Simulation summary

At the DFT-r2SCAN level, La2GeWO8 (I-4) shows an effective mass of holes in the a–b plane of 5.0 m_0 and a mh* (∥ c) of 6.0 m_0.
At the DFT-r2SCAN level, La2Cu2SnSi (P-6m2) shows an enthalpy of formation of -0.64 eV per atom.
At the DFT-r2SCAN level, Ba3ZnTa2O9 (P-3m1) shows an electron effective mass m* of 1.00 m_0.
At the r2SCAN+U level, Cs2AcPu3O12 (C2/m) shows an enthalpy of formation of -2.71 eV per atom.
According to DFT-r2SCAN, CaGa2 (Imma) has a wavelength of the dip in reflectivity of 670 nm and a dip reflectance of 53 %.
At the DFT-r2SCAN level, skutterudite NiSb3 shows a mean atomic volume of 24.2 Å³ per atom.
According to DFT-r2SCAN, AgTaWO6 (R3) has a ⟨q_Bader⟩(Ag) of 0.74 e, a ⟨q_Bader⟩(Ta) of 3.05 e, a ⟨q_Bader⟩(W) of 3.19 e and a ⟨q_Bader⟩(O) of -1.16 e.
According to DFT-r2SCAN, Sc3RuAl3Sn2 (P-62m) has a mean atomic volume of 19.6 Å³ per atom.